CoNi4Be8 (space group No. 10) by DFT-r2SCAN -> magnetic moment 0.0 Bohr magnetons per atom
SnS (stannous sulfide) (space group No. 129) by DFT-HSE06 -> computed band-gap energy 0.6 eV [lab value: SnS (orthorhombic distorted rocksalt): band gap = 1.1 eV]
TaZn3 (space group No. 221) by r2SCAN+rVV10 -> majority-minus-minority spin polarisation of the current 0.00 %, rms electron velocity at the Fermi level 6.87 10⁵ m/s, lowest Drude plasma frequency in any crystal direction 4.91 eV, bulk resistivity times mean free path, ρ0λ 14.9 10⁻¹⁶ Ω m², ρλ figure of merit along the optimum axis 14.9 10⁻¹⁶ Ω m², (ρλ)_max (worst axis) 14.9 10⁻¹⁶ Ω m²
cubic aluminium nitride (space group No. 216) by r2SCAN, of the electrons alone, at long wavelengths -> optical birefringence 0.000, RI 2.063 [lab value: AlN (P63mc): refractive index = 2.11 (at 1550 nm, 300 K)]
InSi2P (space group Pmm2) by DFT-r2SCAN -> optical dielectric constant calculated with r2SCAN 11.08
LiGe3N4 (space group Pbca) by r2SCAN+rVV10 -> magnetic moment 0.0 Bohr magnetons per atom
Mg2SeS (space group P-4m2) by DFT-HSE06 -> computed direct gap Eg^dir 3.86 eV
YInS2 (space group R-3m) by DFT-HSE06 -> computed direct gap Eg^dir 2.75 eV, computed SOC-corrected band gap 1.53 eV
TiNbO2 (space group No. 166) by r2SCAN, with independent particles -> 193 nm k value of the film 1.64, film refractive index at 193 nm 1.63, film thickness required to reach an optical density of 3 at 193 nm 66 nm
Rb2NaCaBiSe (space group No. 129) by r2SCAN+rVV10 -> G-modulus 10 GPa, Young's modulus E 25 GPa
Mg2Ti5N7 (space group C2/m) by DFT-r2SCAN -> G-modulus 199 GPa, Young's modulus E 473 GPa
ZrMo2N4 (space group No. 9) by r2SCAN, quasi-harmonic to first order -> direction-averaged linear expansion coefficient αL(300 K) computed with the r2SCAN functional 3.8 ×10⁻⁶ K⁻¹, average linear thermal expansion coefficient from 300 to 1000 K calculated with r2SCAN 4.9 ×10⁻⁶ K⁻¹, mode-averaged Grüneisen parameter at 300 K calculated with the r²SCAN functional 1.16, r2SCAN thermal pressure coefficient at 300 K 2.87 MPa/K
ordered CdSb0.75As0.25 (space group No. 4), temperature: 600, bands: hse06, carriers: holes, doping: 19 by perturbation theory (r2SCAN) -> ion-clamped dielectric constant passed to AMSET 20.2
Cu2MoO4 (space group No. 88) by r2SCAN+U -> computed band-gap energy 2.4 eV
Mg2CoH6 (space group P42/mnm) by r2SCAN, for the best-conducting or the mean polarisation -> lowest plasmon energy (best-conducting or mean polarization) 1.38 eV
SrSb2Te6Se4 (space group No. 20) by HSEsol -> enthalpy of formation -0.3 eV/atom
MnIn2O4 (space group Fd-3m) by DFT-r2SCAN -> computed band-gap energy 1.0 eV
Cs2HgCl4 (caesium tetrachloromercurate) (space group No. 18) by DFT-r2SCAN -> optical dielectric constant calculated with r2SCAN 2.72
Lu3B3N (space group P-3m1), spin-orbit: if heavy by the Boltzmann equation for a metal (on r2SCAN's electron-phonon coupling, with PBEsol's spin-orbit correction) -> ρph(300 K) from r2SCAN with any SOC correction 22.19 μΩ cm, phonon-limited resistivity at 300 K along the most conductive direction (r2SCAN, with any spin-orbit correction) 16.08 μΩ cm, resistivity anisotropy ρ_max/ρ_min (r2SCAN, with any spin-orbit correction) 5.74, conduction-electron mean free path at 300 K calculated with r2SCAN plus any correction for spin-orbit interaction 9.4 nm, electron momentum relaxation time at 300 K (Drude model) 16.1 fs, electrical resistivity of a square nanowire 8 nm wide at 300 K (r2SCAN, with any SOC correction) 29.0 μΩ cm
Lu4C3 (space group I-43d), (110) surface by DFT-r2SCAN -> surface formation energy 2.0 J m-2
YMgSeS (space group No. 63) by DFT-r2SCAN -> rms electron velocity at the Fermi level 5.62 10⁵ m/s, ωp,a 3.04 eV, plasma frequency ωp along b 1.14 eV, intraband plasma frequency for c-axis polarisation 4.78 eV
La3Mg2 (space group No. 139) by DFT-r2SCAN (remark: the magnetic order is undecided) -> magnetic moment 0.0 Bohr magnetons per atom
KTl15Bi4 (space group No. 123) by r2SCAN+rVV10 -> bandwidth of hyperbolic dispersion 0.00 eV, metric chroma (C*) 6, CIE L* 87, a* (+ red, − green) 0.00, b* (yellowness/blueness) 6, smallest principal value of ħω_p 3.04 eV
LiSr2InB4O10 (space group No. 14) by DFT-r2SCAN -> G-modulus 41 GPa, Young's modulus E 108 GPa
HfMoTeSe3 (space group No. 164), temperature: 300, bands: hse06, doping: 20 by Boltzmann transport at a constant relaxation time (r2SCAN's bands fitted to HSE06's, with spin-orbit coupling) -> Seebeck coefficient at 300 K and a hole concentration of 10²⁰ cm⁻³ in the constant relaxation time approximation 95 μV/K, inertial (conductivity) effective mass at 300 K with 10²⁰ holes/cm³ 0.59 mₑ, p-type Nv*K* at 300 K and a carrier density of 10²⁰ cm⁻³ 1.4, (S²σ)_max for hole doping (CRTA, τ = 10 fs, T = 300 K) 4.5 μW/(cm K²), maximum p-type power factor along the best axis at 300 K (τ = 10 fs) 6.7 μW/(cm K²), ratio of the maximum p-type power factor along the best axis to the worst-axis power factor at the same carrier concentration and 300 K 1000
Sc3Ge2SbTe8 (space group No. 8) by r2SCAN, of the electrons alone, at long wavelengths -> optical birefringence 0.374, RI 4.096
MgZrH4 (space group No. 123) by DFT-r2SCAN -> magnetic moment 0.0 Bohr magnetons per atom
MgNiSc3N4 (space group No. 63) by DFT-r2SCAN -> magnetic moment 0.1 Bohr magnetons per atom
Nd3Th (space group No. 221) by r2SCAN+rVV10 -> ρ 8.18 g/cc, energy above the convex hull of competing phases 57 meV/atom, DOS(EF) 1.33 per eV per atom
Rh2Ge (space group Fm-3m) by isotropic Eliashberg theory in r2SCAN -> r2SCAN superconducting transition temperature from isotropic Eliashberg theory 0.1 K
AlBN2 (space group No. 122), temperature: 300, grain: 20, mass of: B, mass: 27.0 by Boltzmann equation in r2SCAN, with B's mass set to 27 -> κl,avg (300 K, BTE, r2SCAN, mass of one element modified) 85.19 W/m·K, largest eigenvalue of κ_lat (r2SCAN, phonon BTE, T = 300 K, one element's mass altered) 90.93 W/m·K, minimum over directions of the lattice thermal conductivity κl at 300 K from r2SCAN Boltzmann transport with mass substitution on one element 73.69 W/m·K, κL,max/κL,min at 300 K (r²SCAN, BTE, mass of one element modified) 1.23, isotopically pure average lattice thermal conductivity at 300 K (r2SCAN, BTE, one element's mass changed) 93.49 W/m·K, mean relative phonon linewidth at 300 K (BTE, r2SCAN, one element's mass changed) 0.33 %
Au4Be3 (space group No. 139), spin-orbit: if heavy by Eliashberg theory (on r2SCAN's linear response, with PBEsol's spin-orbit correction) -> ξ_clean (r²SCAN, incl. spin-orbit coupling correction, if any) 1715 nm, λ⟨ω²⟩ (r2SCAN, with any SOC correction) 278 meV²